Simulation summary

product complex of the gas-phase ligand exchange PtH(CH3)2Cp + AlH3 → PtH2(CH3)Cp + AlH2(CH3), 2S+1 = 1 by ωB97X-D3(BJ) => entropy change from the isolated reactants at 298 K and 1 bar -149.9 J/(mol K), length of the additional Pt-Al bond between the two reactants 2.83 angstrom, MBO(Pt–Al) for the additional bond between reactants 1 and 2 0.27, Hirshfeld charge of the first reactant fragment 0.13 e
product complex of the gas-phase protolysis Ir(cod)Cp + N2H4 → Ir(NH2NH)(cod) + CpH, singlet; cod: 1,5-cyclooctadiene by ωB97X-D3(BJ) => entropy change from the isolated reactants at 298 K and 1 bar -197.2 J/(mol K), Hirshfeld charge of the first reactant fragment -0.06 e
intermediate of the gas-phase ligand exchange Mo(CH2CHCH2)Cp(CO)2 + TiCl4 → MoCpCl(CO)2 + Ti(CH2CHCH2)Cl3, total spin 0, having both the existing and the new bonds by ωB97X-D3(BJ) => entropy change from the isolated reactants at 298 K and 1 bar -178.6 J/(mol K), length of the additional Mo-Ti bond between the two reactants 3.31 angstrom, MBO(Mo–Ti) for the additional bond between reactants 1 and 2 0.17, Hirshfeld charge of the first reactant fragment 0.34 e
reactant complex of the gas-phase abstraction Al(CH3CH(CH3)O)(CH3)2 + Br → Al(CH3CH(CH3)O)(CH2)(CH3) + HBr, multiplicity: doublet by ωB97X-D3(BJ) => entropy change from the isolated reactants at 298 K and 1 bar -121.9 J/(mol K), length of the additional Al-Br bond between the two reactants 2.28 angstrom, MBO(Al–Br) for the additional bond between reactants 1 and 2 1.07, Hirshfeld charge of the first reactant fragment 0.23 e, net spin population on the first reactant fragment 0.96
entrance-channel complex of the gas-phase RhH(CO)3 + PH3 → RhH2(PH2)(CO)3 oxidative addition, 2S+1 = 1 by ωB97X-D3(BJ) => entropy change from the isolated reactants at 298 K and 1 bar -149.1 J/(mol K), Hirshfeld charge of the first reactant fragment -0.11 e
the reactant complex of the gas-phase protolysis InF3 + HBr → InBrF2 + HF, singlet by ωB97X-D3(BJ) => entropy change from the isolated reactants at 298 K and 1 bar -113.2 J/(mol K), Hirshfeld charge of the first reactant fragment -0.27 e
initial complex formed between WCl4F and HF in the gas phase before protolytic cleavage to WCl3F2 and HCl, multiplicity: doublet by ωB97X-D3(BJ) => entropy change from the isolated reactants at 298 K and 1 bar -123.3 J/(mol K), Hirshfeld charge of the first reactant fragment -0.14 e, net spin population on the first reactant fragment 0.99
reactant complex of the gas-phase oxidative addition IrCp + CH3CH2I → Ir(C2H5)CpI, multiplicity = 3 by ωB97X-D3(BJ) => entropy change from the isolated reactants at 298 K and 1 bar -165.2 J/(mol K), Hirshfeld charge of the first reactant fragment -0.21 e, net spin population on the first reactant fragment 1.83
reactant complex of the gas-phase silylation ScCp2Cl + Si2H6 → Sc(SiH3)Cp2 + SiH3Cl, 2S+1 = 1 by ωB97X-D3(BJ) => entropy change from the isolated reactants at 298 K and 1 bar -175.4 J/(mol K), length of the additional Sc-H bond between the two reactants 2.12 angstrom, MBO(Sc–H) for the additional bond between reactants 1 and 2 0.20, Hirshfeld charge of the first reactant fragment -0.02 e
product-side complex of the vapor-phase ligand exchange MoCl5 + Al(N(CH3)2)3 → Mo(N(CH3)2)Cl4 + Al(N(CH3)2)2Cl, multiplicity: doublet by ωB97X-D3(BJ) => entropy change from the isolated reactants at 298 K and 1 bar -232.2 J/(mol K), length of the additional Mo-N bond between the two reactants 2.19 angstrom, MBO(Mo–N) for the additional bond between reactants 1 and 2 0.62, Hirshfeld charge of the first reactant fragment -0.07 e, net spin population on the first reactant fragment 0.98
complex between the products Al(CH2)(CH3)2 and OH of the gas-phase Al(CH3)3 + O abstraction reaction, multiplicity = 3 by ωB97X-D3(BJ) => entropy change from the isolated reactants at 298 K and 1 bar -87.9 J/(mol K), length of the additional Al-O bond between the two reactants 1.72 angstrom, MBO(Al–O) for the additional bond between reactants 1 and 2 1.16, Hirshfeld charge of the first reactant fragment 0.42 e, net spin population on the first reactant fragment 1.96
reactant complex of the gas-phase ligand exchange Ni(tmeda)Cl2 + Al(C2H5)3 → Ni(tmeda)(C2H5)Cl + Al(C2H5)2Cl, triplet; tmeda: tetramethylethylenediamine by ωB97X-D3(BJ) => entropy change from the isolated reactants at 298 K and 1 bar -212.0 J/(mol K), length of the additional Ni-Al bond between the two reactants 2.58 angstrom, MBO(Ni–Al) for the additional bond between reactants 1 and 2 0.18, length of the additional Ni-C bond between the two reactants 2.57 angstrom, MBO(Ni–C) for the additional bond between reactants 1 and 2 0.23, Hirshfeld charge of the first reactant fragment 0.17 e
initial complex formed between Hf(OH)2F2 and H2O in the gas phase before protolytic cleavage to Hf(OH)3F and HF, 2S+1 = 1 by ωB97X-D3(BJ) => entropy change from the isolated reactants at 298 K and 1 bar -140.6 J/(mol K), Hirshfeld charge of the first reactant fragment -0.20 e
the reactant complex of the gas-phase ligand exchange MoOCl3 + Al(N(CH3)2)3 → MoO(N(CH3)2)Cl2 + Al(N(CH3)2)2Cl, doublet by ωB97X-D3(BJ) => entropy change from the isolated reactants at 298 K and 1 bar -229.6 J/(mol K), length of the additional Mo-N bond between the two reactants 2.32 angstrom, MBO(Mo–N) for the additional bond between reactants 1 and 2 0.48, length of the additional O-Al bond between the two reactants 1.89 angstrom, MBO(O–Al) for the additional bond between reactants 1 and 2 0.65, Hirshfeld charge of the first reactant fragment -0.21 e
the product complex of the gas-phase silylation MoCp2Cl2 + SiH4 → Mo(SiH3)CpCl2 + CpH, singlet by ωB97X-D3(BJ) => entropy change from the isolated reactants at 298 K and 1 bar -178.1 J/(mol K), length of the additional C-Si bond between the two reactants 2.41 angstrom, MBO(C–Si) for the additional bond between reactants 1 and 2 0.32, length of the additional Cl-Si bond between the two reactants 2.45 angstrom, MBO(Cl–Si) for the additional bond between reactants 1 and 2 0.41, Hirshfeld charge of the first reactant fragment 0.09 e
product complex for the gas-phase ligand-exchange reaction Sn(CH3)2Cl2 + Al(CH3)3 → Sn(CH3)3Cl + Al(CH3)2Cl, 2S+1 = 1 by ωB97X-D3(BJ) => entropy change from the isolated reactants at 298 K and 1 bar -169.2 J/(mol K), length of the additional Cl-Al bond between the two reactants 2.41 angstrom, MBO(Cl–Al) for the additional bond between reactants 1 and 2 0.46, Hirshfeld charge of the first reactant fragment 0.10 e
the reactant complex of the gas-phase ligand exchange GeH2Cl2 + AlH3 → GeH3Cl + AlH2Cl, singlet by ωB97X-D3(BJ) => entropy change from the isolated reactants at 298 K and 1 bar -131.1 J/(mol K), Hirshfeld charge of the first reactant fragment 0.20 e
intermediate of the gas-phase ligand exchange Sc(Me-amd)Cp2 + SiH3N(CH3)2 → Sc(N(CH3)2)Cp2 + SiH3N(C(CH3)(NCH3))(CH3), singlet, with both the old and the new bonds; Me-amd: N,N'-dimethylacetamidinate by ωB97X-D3(BJ) => entropy change from the isolated reactants at 298 K and 1 bar -264.1 J/(mol K), Hirshfeld charge of the first reactant fragment 0.09 e
product complex of the gas-phase oxygen transfer Ru(cymene) + N2O → RuO(cymene) + N2, triplet; cymene: p-cymene by ωB97X-D3(BJ) (ωB97X-V for some structures) => entropy change from the isolated reactants at 298 K and 1 bar -138.0 J/(mol K)
pre-reactive complex for gas-phase ligand exchange between Ga(C2H5)(CH3)2 and Zn(C2H5)2 to form Ga(C2H5)2(CH3) and Zn(C2H5)(CH3), 2S+1 = 1 by ωB97X-D3(BJ) => entropy change from the isolated reactants at 298 K and 1 bar -194.9 J/(mol K), Hirshfeld charge of the first reactant fragment -0.10 e
product complex of the gas-phase ligand exchange Cu(dmap)2 + AlH(CH3)2 → CuH(dmap) + Al(dmap)(CH3)2, doublet; dmap: 1-dimethylamino-2-propoxide by ωB97X-D3(BJ) => entropy change from the isolated reactants at 298 K and 1 bar -203.6 J/(mol K), length of the additional O-Al bond between the two reactants 1.91 angstrom, MBO(O–Al) for the additional bond between reactants 1 and 2 0.52, Hirshfeld charge of the first reactant fragment 0.38 e, net spin population on the first reactant fragment 0.86
reactant-side complex along the gas-phase abstraction path from GaF3 + GeH3 to GaF2 + GeH3F, multiplicity: doublet by ωB97X-D3(BJ) => entropy change from the isolated reactants at 298 K and 1 bar -124.8 J/(mol K), length of the additional Ga-Ge bond between the two reactants 2.72 angstrom, MBO(Ga–Ge) for the additional bond between reactants 1 and 2 0.37, Hirshfeld charge of the first reactant fragment -0.28 e, net spin population on the first reactant fragment 0.35
intermediate of the gas-phase ligand exchange Pt(acac)2 + BCl3 → Pt(acac)Cl + BCl2OC(CH3)(CHC(CH3)(O)), singlet, with both the old and the new bonds; acac: acetylacetonate by ωB97X-D3(BJ) => entropy change from the isolated reactants at 298 K and 1 bar -168.1 J/(mol K), Hirshfeld charge of the first reactant fragment 0.27 e
reactant complex of the gas-phase ligand exchange Rh(C2H4)2(acac) + AlCl3 → Rh(C2H4)2Cl + Al(acac)Cl2, singlet; acac: acetylacetonate by ωB97X-D3(BJ) => entropy change from the isolated reactants at 298 K and 1 bar -161.6 J/(mol K), Hirshfeld charge of the first reactant fragment 0.32 e